## strontium magnesium platinum silicide (SrMgPt2Si2) (space group No. 164)
PET-OMAD-S (machine-learned potential) results
C44: 35.75 GPa
Poisson's ratio ν_H in the Hill approximation: 0.287
v_L (polycrystal): 4.334 km/s
transverse wave speed c_T in a polycrystalline solid: 2.369 km/s
Debye temperature from elastic constants: 295.7 K